Within HSE06-D3(BJ)//r2SCAN+rVV10, the reaction AlBr* + F* + SiBr4(g) → AlBr2* + SiFBr3(g) at a top Al atom (originally bonded to 2 O and 2 F) on amorphous Al<sub>2</sub>O<sub>3</sub> with 7.2 F/nm² (1.11 nm² surface cell) (remark: not checked against measurements; a state may be metastable; one patch of a glass that a learned potential made; the surface is metastable, as it has a lower form) is found to have a ligand uptake energy (negative = exothermic) of -0.24 eV.